First-principles data

With r2SCAN+rVV10, we obtain for InAg3I6 (001) (space group C2) a specific surface energy of 0.23 J m-2. Calculations on weberite-type Ag2Te2O7 (100) with DFT-r2SCAN yield a specific surface energy of 0.79 J m-2. With DFT-r2SCAN, we obtain for the (010) surface of Ag2ZnIn2S5 (space group Cm) a specific surface energy of 0.46 J m-2. Calculations on the (-211) surface of Pd13Al2 (space group P-1) with DFT-PBEsol yield a specific surface energy of 1.67 J m-2. Calculations on the (102) surface of ZrFe3Ge2 (space group Pmmn) with DFT-r2SCAN yield a specific surface energy of 1.83 J m-2. With r2SCAN+rVV10, we obtain for Te5O4F22 (112) (space group I4_1/a) a specific surface energy of 0.13 J m-2. With DFT-r2SCAN, we obtain for ZrHfO (10-1) (space group P2_1/c) a specific surface energy of 2.04 J m-2. With DFT-r2SCAN, we obtain for DyBa2SbO6 (210) (space group Fm-3m) a specific surface energy of 1.37 J m-2. Calculations on Fe2LaSi2 (105) (space group I4/mmm) with DFT-r2SCAN yield a specific surface energy of 1.42 J m-2. With r2SCAN+rVV10, we obtain for PdTh2Si3 (110) (space group Fmmm) a specific surface energy of 1.56 J m-2. With r2SCAN+rVV10, we obtain for MoCd3Hg8Te12 (110) (space group P1) a specific surface energy of 0.31 J m-2. With DFT-r2SCAN, we obtain for ZrZnCs2Se4 (013) (space group Fddd) a specific surface energy of 0.16 J m-2.